crystal	symmetry	case	method	remark	E_vac − E_CBM [eV]	lab value
Pb3CdTe4	C2/m, #12	(100) surface, 7.3 Å thick film	DFT (PBEsol)	-	3.96	-
Sc2Te3	R-3m, #166	ultrathin sheet, 2L	DFT-LDA	-	5.12	-
zinc-blende HgSe	-	(110) surface, 8.7 Å thick film	r2SCAN meta-GGA	-	4.71	-
GeSb2SeTe3	-	ultrathin sheet	DFT (PBE)	doubtful	4.89	-
wurtzite H4NF	-	(10-10) surface, 11.3 Å thick film	HSEsol	-	0.70	-
hexagonal-diamond Ge	P63/mmc, #194	(0001) surface, hydrogen-terminated film, 13.4 Å thick	DFT (PBEsol)	-	4.19	-
BN	P-6m2, #187	ultrathin sheet, 2L	DFT-LDA	doubtful	1.81	BN (cubic, F-43m): electron affinity -0.3 eV
BiSbTe3	R3m	sheet, 2 layers	HSE06@PBE	doubtful	4.23	-
Zn2PBr	-	sheet	rev-vdW-DF2	doubtful	4.13	-
GaAl3O6	R-3, #148	(11-20) surface, 9.7 Å thick film	DFT (PBE)	-	4.18	-
baddeleyite-type TaNO	-	(001) surface, 7.7 Å thick film	r2SCAN meta-GGA	-	4.86	-
Sn2ZnO3	P21/m	sheet, 1 layer	PBE+D3	-	2.73	-
2H-SiGe	-	(11-20) surface, hydrogen-terminated film, 11.9 Å thick	DFT (PBE)	-	3.34	-
Cu3AlIn2O6	C2/m, #12	(010) surface, 4.7 Å thick film	DFT (PBE)	-	3.81	-
SnPb3Te2Se2	-	ultrathin sheet	WC	doubtful	3.39	-
Ga3Al3As3Bi2Sb	Cm	(010) surface, 12.8 Å film	LAK	-	3.68	-
CdTeMoO6	P-421m	sheet, 2 layers	DFT (PBEsol)	-	5.07	-
O'3-NaNiO2	-	(100) surface, 5.0 Å thick film	HSE03	doubtful: this k-mesh is coarse for a metal	5.86	-
GaAl2Sb3	P3m1	(11-20) surface, 8.8 Å film	HSE06 hybrid DFT	-	3.84	-
Ga2Al2P3Cl3	-	(100)-oriented slab, ~10 Å thick, indexed on the ordered crystal's axes, outermost P replaced by Sb	HSE06@PBE	-	3.44	-
Ge2Si	P3m1, #156	(11-20) surface, hydrogen-terminated film, 7.9 Å thick	DFT (PBEsol)	-	3.36	-
Sn2ZrPtS4Se4	-	ultrathin sheet	DFT (PBEsol)	-	5.29	-
MgZnSSe	P3m1, #156	(11-20) surface, 4.0 Å thick film	DFT (PBE)	-	3.27	-
ZrSSe	Cm, #8	ultrathin sheet, 2L	DFT-LDA	doubtful	5.66	-